Calculations on CrPd2 in Fmmm with PBEsol+SOC yield a DOS within ~0.4 eV of EF of 0.859 states/eV per atom, a highest spin magnetic moment among all atomic sites of 2.419 μB and a maximum absolute site-resolved orbital moment m_orb of 0.002 μB. Calculations on UIrSi in Pnma, orthorhombic with HSE yield a DOS within ~0.4 eV of EF of 0.546 states/eV per atom, a spin polarisation of the electronic states near the Fermi level of -4.34 % and a highest spin magnetic moment among all atomic sites of 1.831 μB. Calculations on CrZn3 in I4/mmm, tetragonal (no spin) with GGA-PBEsol yield a DOS within ~0.4 eV of EF of 0.873 states/eV per atom and a total energy with respect to the ferromagnetically initialized calculation of 238.8 meV per Cr atom. With r²SCAN, we obtain for Ti2Co4CuAg in P4/mmm, tetragonal (at 10 GPa) (remark: doubtful) a DOS within ~0.4 eV of EF of 0.435 states/eV per atom, a spin polarisation of the electronic states near the Fermi level of -66.37 % and a highest spin magnetic moment among all atomic sites of 1.105 μB. Calculations on Ti10Mn8FeNi in I4/mmm with r²SCAN (remark: doubtful: the cells may be in different spin or electronic states, so their differences needn't come from the stated change) yield a DOS within ~0.4 eV of EF of 1.061 states/eV per atom. Calculations on IrNi3Ag6Al2 in P3m1 with GGA-PBEsol yield a DOS within ~0.4 eV of EF of 0.624 states/eV per atom. Calculations on CoGa2O6 in Pnnm (spins ferromagnetic) with GGA-PBEsol yield a DOS within ~0.4 eV of EF of 0.508 states/eV per atom, a spin polarisation of the electronic states near the Fermi level of -68.88 % and a highest spin magnetic moment among all atomic sites of 1.159 μB. With HSE, we obtain for Nb3Ru5Ni4 in Pmmm, orthorhombic (-3% biaxial strain in the (100) plane, other dimensions held) a DOS within ~0.4 eV of EF of 0.485 states/eV per atom, a strain energy Es of 49.30 meV per atom and an average in-plane stress (σxx + σyy)/2 (tensile > 0) of -21.44 GPa. Calculations on germanium ditelluride in P2_1/c, monoclinic (on the lattice of SiTe2) with rev-vdW-DF2 yield a DOS within ~0.4 eV of EF of 0.308 states/eV per atom. Calculations on Ca2CoCuO4 in Immm (Immm order with 100% unlike pairs) with r2SCAN+rVV10 yield a DOS within ~0.4 eV of EF of 0.281 states/eV per atom, a spin polarisation of the electronic states near the Fermi level of -94.14 % and a highest spin magnetic moment among all atomic sites of 2.364 μB. Calculations on Nb4WCr3N4 in Amm2, orthorhombic (+1% uniaxial strain along [100]) with HSE yield a DOS within ~0.4 eV of EF of 0.273 states/eV per atom, a strain energy Es of 1.872 meV per atom and a tension-positive uniaxial stress of 5.051 GPa. With PBEsol+SOC, we obtain for NpB2Ge in R-3m a DOS within ~0.4 eV of EF of 1.367 states/eV per atom, a highest spin magnetic moment among all atomic sites of 2.997 μB and a maximum absolute site-resolved orbital moment m_orb of 3.135 μB.